Calculated properties

[optB88-vdW//rev-vdW-DF2] reaction HCOOH* + O* → HCOO* + OH* on Ru(0001) precovered with 5.9 O per nm², 1.02 nm² surface supercell (remark: the same calculation in rev-vdW-DF2 missed its lab check on clean surfaces' barriers): reaction barrier referenced to the separately adsorbed reactants = 0.30 eV, reverse barrier referenced to the products adsorbed separately = 0.63 eV, transition-state destabilisation relative to the clean surface, both energies referenced to the gas (positive = less stable) = 0.37 eV